First-principles data

compound, symmetry, functional, result
Pb₂Bi₄Sb₂Te₁₁, R3̄m, HSE06, calculated band gap 0.95 eV
K₂AgBr₃F, Amm2, r²SCAN+rVV10, net magnetic moment 0.00 μB per atom
GeICl, P3m1, HSE06, calculated least direct gap 3.23 eV
CaCuI₃, P3̄m1, r²SCAN+rVV10, volume 34.2 Å³ per atom